Computed values

r²SCAN run on Cu4Au4Ge (space group I4/mmm, no. 139) finished: enthalpy of formation = 0.06 eV/atom
PET-OMat-S (machine-learned potential) run on In3AuCa3Ge2 (space group P31m, no. 157), neutral V_In center, 27-atom cell, chemical potentials of the pure elements finished: ΔEf = 1.10 eV
r2SCAN+D3(BJ) run on ordered WS1.5Te0.5 (space group P3m1, no. 156), neutral V_Te center (site 2 of 2), 36-atom cell, chemical potentials of the pure elements finished: ΔEf = 1.49 eV
r²SCAN run on CrMo(311) surface (space group Fd-3m, no. 227), slab thickness = 7.2 Å finished: calculated electronic band gap = 0.00 eV
r²SCAN run on C40 niobium disilicide finished: cell parameter a = 4.796 angstrom, c = 6.578 angstrom, ρ = 5.668 g/cm3, mean nearest-neighbour distance = 2.576 angstrom, shortest interatomic distance d_min = 2.557 angstrom [measured: a = 4.785, c = 6.576 Å (CrSi2 type (C40), X-ray diffraction), density 5.45 g/cm³ (hexagonal)]
SOGGA run on Sn2Ir2Ba, film, in (010) orientation,, ca. 12 Å thick, in the ordered crystal's own setting, outermost Sn sites occupied by Si finished: E_vac − EF = 3.81 eV
HSE run on ZnAg2Ca3(101) surface (space group P4/mmm, no. 123), slab thickness = 10.3 Å finished: E_vac − EF = 3.13 eV
HSE run on Al9Cu4Ni2 (space group P-3m1, no. 164) finished: density of states within about 0.4 eV of the Fermi energy = 0.182 states/eV per atom